Calculated properties

MnRuNi₂Al₄ (space group P4/mmm); HISS; computed band gap: 0.00 eV
lithium orthoantimonate (space group P-43n); HSE06; computed band gap: 4.18 eV
SrNiRuSn₂ (space group P4/nmm); r²SCAN; computed band gap: 0.00 eV
Ta3Pd (space group Cmmm), at 8 GPa; PBEsol+SOC; computed band gap: 0.00 eV
Ba₂Bi₂O₅ (space group P2₁/c); r²SCANh; computed band gap: 2.91 eV
Cs₂ZnSi (space group Cmcm), (001) biaxial strain, ε = -1%; HSEsol+SOC; computed band gap: 0.95 eV
ScZrP₂ (space group R-3m), -2.4% axial strain in the [0001] direction; GGA-PBEsol; computed band gap: 0.00 eV
Cs₂SrTe₂O₈ (space group R-3m); LDA; computed band gap: 2.86 eV